Simulation summary

DFT-r2SCAN gives the neutral v_{Si} defect (site 1 of 4) in Ge5Si2 (Cm, no. 8) (42-atom cell, Ge-rich) (remark: doubtful) an E_form of 3.18 eV. vdW-DF2 gives a neutral Os-on-Li antisite (6-fold site) in Li4OsH6 (R-3c) (44-atom cell, from the pure elements) (remark: doubtful: it includes the strain energy of another functional's geometry) an E_form of 4.87 eV. WC predicts that the neutral Y_{In} defect (site 1 of 2) in I6In2KY (R3, no. 146) (30-atom cell, from the pure elements) (remark: doubtful: it includes the strain energy of another functional's geometry) has an E_form of 0.35 eV. DFT-r2SCAN gives a neutral Al-on-La antisite in LaPtAlSi2 (I4mm) (45-atom cell, from the pure elements) an E_form of 4.66 eV. DFT-PBEsol predicts that the neutral Ti_{Zr} defect in SnTiZr (P31m, no. 157) (27-atom cell, from the pure elements) has an E_form of 0.68 eV. N12 gives the neutral Au_{i} defect in Au4Ca3In2Zn2 (P-3m1, no. 164) (33-atom cell, from the pure elements) (remark: doubtful: it includes the strain energy of another functional's geometry) an E_form of -0.63 eV. DFT-r2SCAN gives the neutral He_{i} defect in Bi2O2Sr2Te3 (C2/m, no. 12) (27-atom cell, from the pure elements) an E_form of 0.68 eV. r2SCAN+SOC predicts that the neutral H_{i} defect in Cd4Se5TeZn2 (Cm, no. 8) (36-atom cell, from the pure elements) (remark: doubtful: it includes the strain energy of another functional's geometry) has an E_form of 2.28 eV.